Computed values

According to r2SCAN+rVV10, Re on Pt(110) in pseudomorphic registry has a pseudomorphic biaxial strain against an fcc (110) layer at unchanged atomic volume (positive if stretched) of 1.2 %. According to r2SCAN+rVV10, W on Ir(100) in pseudomorphic registry has a misfit strain εm of the film, referenced to its own bcc (100) (tensile positive) of -14.3 % and a pseudomorphic biaxial strain against an fcc (100) layer at unchanged atomic volume (positive if stretched) of -3.7 %. At the r2SCAN+rVV10 level, Pt on Ir(111) in pseudomorphic registry shows an ε∥ vs. own fcc (111) (+ tensile, − compressive) of -2.3 %. At the r2SCAN+rVV10 level, Au on Rh(110) in pseudomorphic registry shows an ε∥ vs. own fcc (110) (+ tensile, − compressive) of -7.6 %. According to r2SCAN+rVV10, Hf on Mg(0001) in pseudomorphic registry has a biaxial misfit strain relative to the film's own hcp (0001) plane (tensile positive) of -0.3 %. According to r2SCAN+rVV10, a pseudomorphically strained Zr thin film on an adsorbate-free ZrN(100) substrate has a pseudomorphic biaxial strain against an fcc (100) layer at unchanged atomic volume (positive if stretched) of 1.0 %. According to r2SCAN+rVV10, Zn on Cu(110) in pseudomorphic registry has a pseudomorphic biaxial strain against an fcc (110) layer at unchanged atomic volume (positive if stretched) of -7.4 %. At the r2SCAN+rVV10 level, Ta on Au(110) in pseudomorphic registry shows a pseudomorphic biaxial strain against an fcc (110) layer at unchanged atomic volume (positive if stretched) of -1.2 %. According to r2SCAN+rVV10, a pseudomorphically strained Ta thin film on an adsorbate-free TaC(100) substrate has a misfit strain εm of the film, referenced to its own bcc (100) (tensile positive) of -4.4 %. According to r2SCAN+rVV10, Ni on Pt(110) in pseudomorphic registry has an ε∥ vs. own fcc (110) (+ tensile, − compressive) of 13.3 %. According to r2SCAN+rVV10, Ni on Rh(110) in pseudomorphic registry has an ε∥ vs. own fcc (110) (+ tensile, − compressive) of 9.3 %. According to r2SCAN+rVV10, a coherent epitaxial Ti layer on a one-monolayer-thick MoS2 sheet has a biaxial misfit strain relative to the film's own hcp (0001) plane (tensile positive) of 8.3 %. At the r2SCAN+rVV10 level, Mo on Pd(100) in pseudomorphic registry shows a misfit strain εm of the film, referenced to its own bcc (100) (tensile positive) of -12.5 % and a pseudomorphic biaxial strain against an fcc (100) layer at unchanged atomic volume (positive if stretched) of -1.8 %. According to r2SCAN+rVV10, Al on Ta(100) in pseudomorphic registry has an ε∥ vs. own fcc (100) (+ tensile, − compressive) of 16.8 % and an ε∥ relative to bcc (100) at the same atomic volume (+ tensile, − compressive) of 4.0 %. According to r2SCAN+rVV10, Co on Au(111) in pseudomorphic registry has a biaxial misfit strain relative to the film's own hcp (0001) plane (tensile positive) of 17.7 %. At the r2SCAN+rVV10 level, a coherent epitaxial Zn layer on a one-monolayer-thick MoS2 sheet shows a biaxial misfit strain relative to the film's own hcp (0001) plane (tensile positive) of 22.3 % and a pseudomorphic biaxial strain against an fcc (111) layer at unchanged atomic volume (positive if stretched) of 16.6 %. According to r2SCAN+rVV10, pseudomorphic Hf on monolayer WS2 has a biaxial misfit strain relative to the film's own hcp (0001) plane (tensile positive) of -0.5 %. According to r2SCAN+rVV10, Rh on Zr(0001) in pseudomorphic registry has an ε∥ vs. own fcc (111) (+ tensile, − compressive) of 20.7 %. According to r2SCAN+rVV10, Pd on Al(110) in pseudomorphic registry has an ε∥ vs. own fcc (110) (+ tensile, − compressive) of 2.5 %. According to r2SCAN+rVV10, Re on Au(111) in pseudomorphic registry has a biaxial misfit strain relative to the film's own hcp (0001) plane (tensile positive) of 5.4 %. At the r2SCAN+rVV10 level, Fe on Ir(100) in pseudomorphic registry shows a misfit strain εm of the film, referenced to its own bcc (100) (tensile positive) of -5.0 %. According to r2SCAN+rVV10, a pseudomorphically strained Al thin film on an adsorbate-free ZrN(100) substrate has an ε∥ vs. own fcc (100) (+ tensile, − compressive) of 14.7 % and an ε∥ relative to bcc (100) at the same atomic volume (+ tensile, − compressive) of 2.2 %. According to r2SCAN+rVV10, pseudomorphic Ta on Fe(100) has a misfit strain εm of the film, referenced to its own bcc (100) (tensile positive) of -13.3 % and a pseudomorphic biaxial strain against an fcc (100) layer at unchanged atomic volume (positive if stretched) of -2.7 %. At the r2SCAN+rVV10 level, Os on Au(111) in pseudomorphic registry shows a biaxial misfit strain relative to the film's own hcp (0001) plane (tensile positive) of 6.2 %. According to r2SCAN+rVV10, Al on Re(0001) in pseudomorphic registry has an ε∥ vs. own fcc (111) (+ tensile, − compressive) of -2.5 %. According to r2SCAN+rVV10, Fe on V(110) in pseudomorphic registry has a misfit strain εm of the film, referenced to its own bcc (110) (tensile positive) of 4.2 %. According to r2SCAN+rVV10, pseudomorphic Co on Al(110) has a pseudomorphic biaxial strain against an fcc (110) layer at unchanged atomic volume (positive if stretched) of 14.7 %. According to r2SCAN+rVV10, Al on Ag(111) in pseudomorphic registry has an ε∥ vs. own fcc (111) (+ tensile, − compressive) of 2.2 %. According to r2SCAN+rVV10, Mo on Nb(110) in pseudomorphic registry has a misfit strain εm of the film, referenced to its own bcc (110) (tensile positive) of 4.8 %. According to r2SCAN+rVV10, Ni on Au(111) in pseudomorphic registry has an ε∥ vs. own fcc (111) (+ tensile, − compressive) of 18.3 %. According to r2SCAN+rVV10, pseudomorphic Ir on Pd(111) has an ε∥ vs. own fcc (111) (+ tensile, − compressive) of 1.5 %. According to r2SCAN+rVV10, pseudomorphic Ru on monolayer WS2 has a biaxial misfit strain relative to the film's own hcp (0001) plane (tensile positive) of 17.6 %.